Computed values

DFT (r2SCAN) gives Mn3FePt4 in P4/mmm (remark: not the ground state) a minimum optical phonon frequency ω$_{min}$ at the Γ point (imaginary modes negative) of 54.87 1/cm. Measurements on Hf0.5Ti0.5O2 (orthorhombic, Pbcn) find a refractive index of 2.08 (film, at 550 nm, as deposited, XPS Hf:Ti 0.48:0.52). DFT-PBEsol gives tetragonal ordered Hf$_{0.5}$Ti$_{0.5}$O$_2$ in #113 (-0.5% isotropic strain within the (001) plane) a minimum optical phonon frequency ω$_{min}$ at the Γ point (imaginary modes negative) of 79.84 1/cm, a relative permittivity ε$_r$ (electronic contribution, averaged over directions) of 6.170, a n$_∞$ (orientational average) of 2.484 and an optical anisotropy Δn (n$_e$ − n$_o$) of 0.136. EAM (force field) gives monoclinic Pd-Pt compound PdPt$_6$ in #12 a minimum optical phonon frequency ω$_{min}$ at the Γ point (imaginary modes negative) of 64.95 1/cm. MACE-MPA-0 (machine-learned potential) gives trigonal MgYRh$_2$Ge$_2$ (magnesium yttrium rhodium germanide) in #164 a minimum optical phonon frequency ω$_{min}$ at the Γ point (imaginary modes negative) of 106.8 1/cm. In the lab, unstrained SiO2 (phase not stated) shows an electronic permittivity of 2.3 (from n squared). In the lab, unstrained SiO2 (quartz, P3121) shows a refractive index of 1.55 (rounded) and a size of the birefringence of 0.009 (approximate value). DFT-PBEsol predicts that cubic silica in #230 (+1.5% equibiaxial strain in (111), other strain components zero) has a minimum optical phonon frequency ω$_{min}$ at the Γ point (imaginary modes negative) of 51.45 1/cm, a relative permittivity ε$_r$ (electronic contribution, averaged over directions) of 2.046, a n$_∞$ (orientational average) of 1.430 and an optical anisotropy Δn (n$_e$ − n$_o$) of -0.004. SevenNet-l3i5 (machine-learned potential) predicts that tetragonal Co-Pt-Ni-Al compound Co$_2$PtNi$_2$Al$_5$ in #99 has a minimum optical phonon frequency ω$_{min}$ at the Γ point (imaginary modes negative) of 46.96 1/cm. PET-OMat-S (machine-learned potential) predicts that cubic Hf-Pd-Cu-In compound HfPdCuIn in #216 has a minimum optical phonon frequency ω$_{min}$ at the Γ point (imaginary modes negative) of 105.9 1/cm. MACE-MPA-0 (machine-learned potential) predicts that tetragonal Ta-V-Au compound Ta$_5$VAu$_2$ in #115 has a minimum optical phonon frequency ω$_{min}$ at the Γ point (imaginary modes negative) of 56.31 1/cm.